Calculated properties

When Ni2Ag2In5Bi(11-20) surface (space group P3m1, #156) (9.0 Å thin film) is calculated with hybrid DFT (HSE06) (remark: doubtful: it includes the strain energy of another functional's geometry), the surface energy is 0.51 J/m2.
When AlGeO3(10-10) surface (space group P-31m, #162) (4.2 Å thin film) is calculated with DFT (PBEsol), the surface energy is 1.40 J/m2.
We ran HSEsol on the (010) surface of TiCoP (space group Pnma) (3.5 Å film) (remark: doubtful: it includes the strain energy of another functional's geometry) and found that its surface energy is 2.94 J/m2.
When CsRbHOCl(0 1 0) surface (space group Cm, #8) (12.9 Å thin film) is calculated with r²SCAN+D4, the surface energy is 0.39 J/m2.
We ran DFT (PBEsol) on Ti5Ru4Rh(1 1 0) surface (space group P4/mmm, #123) (4.3 Å thin film) and found that its surface energy is 2.47 J/m2.
We ran PET-OMat-S (machine-learned potential) on Ti2Co3Al2(11-20) surface (space group R3m, #160) (6.9 Å thin film) (remark: doubtful: the cells may differ in a second way, such as a distortion that only some of them made, so their differences needn't come from the stated change) and found that its surface energy is 1.39 J/m2.
When Mn2Co(0 0 1) surface (space group I4_1/amd, #141) (15.6 Å thin film) is calculated with DFT (PBEsol) (remark: not the ground state; doubtful), the surface energy is 3.04 J/m2.
We ran DFT (LDA) on the (010) surface of AuGaS2 (space group Cc) (16.8 Å film) (remark: doubtful: it includes the strain energy of another functional's geometry) and found that its surface energy is 0.46 J/m2.